First-principles data

Calculations on CaGeS2 (Pmc21, #26) with DFT-r2SCAN yield a high-frequency dielectric constant ε∞ of 9.62, an ε_ion of 19.1, an index of refraction (n) of 3.10, a double refraction of 0.748, a sub-gap reflectivity R of 0.263 and an electronic contribution to the polarizability of 15.0 Å³ per formula unit. With DFT-r2SCAN, we obtain for KLiZnO2 (C2/m) a high-frequency dielectric constant ε∞ of 3.19, an ε_ion of 6.29, an index of refraction (n) of 1.79, a double refraction of 0.072, a sub-gap reflectivity R of 0.080 and an electronic contribution to the polarizability of 6.41 Å³ per formula unit. With DFT-HSE06, we obtain for TaAg3Se3S (R3m, #160) a high-frequency dielectric constant ε∞ of 4.75, an index of refraction (n) of 2.18, a double refraction of 0.020, a sub-gap reflectivity R of 0.138 and an electronic contribution to the polarizability of 30.3 Å³ per formula unit. Calculations on Zr3PtSr4O12 (P-1, #2) with DFT-HSE06 yield a high-frequency dielectric constant ε∞ of 4.42, an index of refraction (n) of 2.10, a double refraction of 0.014, a sub-gap reflectivity R of 0.126 and an electronic contribution to the polarizability of 34.3 Å³ per formula unit.